Simulation summary

At the vdW-DF-C09 level, Sn2SSe3 (Pmm2) (remark: doubtful: it includes the strain energy of another functional's geometry) shows a ΔH_f of -0.26 eV atom⁻¹. At the GGA-PBEsol level, Pd3In4 (R-3m) shows a ΔH_f of -0.37 eV atom⁻¹. According to GGA-PBEsol, ZrTeS4 (P2/m) (remark: doubtful: it includes the strain energy of another functional's geometry) has a ΔH_f of -0.77 eV atom⁻¹. At the HSE06 hybrid DFT level, Mg5Sc3 (Cmmm) shows a ΔH_f of -0.04 eV atom⁻¹.